Simulation summary

The Zn(Sn) defect in C15b Laves phase MgCu4Sn (1 of 4 replaced) was studied in r2SCAN, where its lattice constant a equals 6.957 Å, its mean distance from the doped site to its 16 nearest neighbours equals 2.874 Å and its change in volume per atom equals -1.408 %.

Within r2SCAN, tetragonal CaLaYAg (P4mm, No. 99) is found to have a lattice constant a of 3.617 Å, a lattice constant c of 9.641 Å, a density of 4.948 g/cm³, a mean distance to the nearest neighbour of 3.253 Å and a shortest distance between two atoms of 3.084 Å.

monoclinic Ca3Pd4Sn2 (C2/m, No. 12) was studied in r2SCAN, where its lattice constant a equals 10.36 Å, its lattice constant b equals 4.529 Å, its lattice constant c equals 8.779 Å, its density equals 6.378 g/cm³, its mean distance to the nearest neighbour equals 2.788 Å and its β of the conventional cell equals 97.83 °.

Within r2SCAN, the Ni(Pt) defect in monoclinic MoPt4 (C2/m, No. 12) (1 of 24 replaced) is found to have a lattice constant a of 8.801 Å, a lattice constant b of 3.891 Å, a lattice constant c of 6.214 Å, a mean distance from the doped site to its 12 nearest neighbours of 2.738 Å and a change in volume per atom of -0.878 %.

monoclinic In3GaSb4 (C2, No. 5) was studied in r2SCAN, where its lattice constant a equals 18.25 Å, its lattice constant b equals 3.196 Å and its lattice constant c equals 8.140 Å.

Within PBEsol, the Li(Au) defect (next to 2 Au and 10 Ni) in orthorhombic Ni13Au3 (Amm2, No. 38) (1 of 6 replaced) is found to have a lattice constant a of 7.056 Å, a lattice constant b of 7.201 Å, a lattice constant c of 7.231 Å, a mean distance from the doped site to its 12 nearest neighbours of 2.516 Å and a change in volume per atom of -1.895 %.

The In(V) defect (site 3 of 3) in monoclinic V5S8 (C2/m, No. 12) (1 of 10 replaced) was studied in r2SCAN, where its lattice constant a equals 11.23 Å, its lattice constant b equals 6.999 Å, its lattice constant c equals 8.045 Å, its mean distance from the doped site to its 6 nearest neighbours equals 2.571 Å and its change in volume per atom equals 5.989 %.

orthorhombic Cr3Ir (Immm, No. 71) was studied in PBEsol, where its lattice constant a equals 2.852 Å, its lattice constant b equals 4.164 Å, its lattice constant c equals 8.073 Å, its density equals 12.06 g/cm³, its mean distance to the nearest neighbour equals 2.394 Å and its mean distance from Ir to its 14 nearest neighbours equals 2.669 Å.

Within r2SCAN, Co3Ag2Al3 (C2) is found to have a lattice constant a of 5.429 Å, a lattice constant b of 11.44 Å and a lattice constant c of 4.428 Å.

hexagonal Mg2LaZnP3 (P63/mmc, No. 194) was studied in HSE06, where its lattice constant a equals 4.138 Å and its lattice constant c equals 21.46 Å.

α-SrUO4 was studied in r2SCAN, where its lattice constant a equals 3.921 Å, its lattice constant c equals 18.55 Å, its density equals 7.858 g/cm³, its mean distance to the nearest neighbour equals 2.178 Å and its mean distance from Sr to its 8 nearest neighbours equals 2.545 Å. As measured, it has a = 3.99, c = 18.37 Å.

tetragonal ScHfPd6 (P4/mmm, No. 123) was studied in r2SCAN, where its lattice constant a equals 3.978 Å, its lattice constant c equals 7.961 Å, its density equals 11.36 g/cm³, its mean distance to the nearest neighbour equals 2.801 Å and its mean distance from Sc to its 12 nearest neighbours equals 2.825 Å.